Simulation summary

Compound  Symmetry  Case  Theory  Remark  Result
Cu  Fm-3m  O interstitial (O<sub>i</sub>), in 1 bar H<sub>2</sub>O + 1 bar H<sub>2</sub>, provided no compound precipitates  RPBE on rescaled r2SCAN geometries  the same calculation in r2SCAN missed its lab check on heats of solution  log10 of the equilibrium concentration of dissolved O in atoms per host atom at 100 °C -37.8; log10 of the equilibrium concentration of dissolved O in atoms per host atom at 400 °C -21.8; log10 of the equilibrium concentration of dissolved O in atoms per host atom at 800 °C -14.3
elementary step SiBr<sub>2</sub>I* → SiBrI* + Br* on the Si-terminated (210) surface of TiSi (cell with b < c < a)  -  -  rev-vdW-DF2  this method missed its lab check; the saddle is mainly another motion than the bond's breaking  activation energy from the adsorbed reactant 0.06 eV
gas-phase dissociative electron attachment e⁻ + BMe(OiPr) → B(OiPr) + CH3⁻  -  -  r2SCAN-D4//ωB97X-D3(BJ)  not checked against measurements  minimum energy thermochemically required for the reaction at 0 K 2.68 eV
gaseous IrO2I2  -  name: diiododioxoiridium  PBE0-D3(BJ)//ωB97X-D3(BJ)  not checked against measurements; the double hybrid and the other functionals disagree  vertical ionization potential 9.02 eV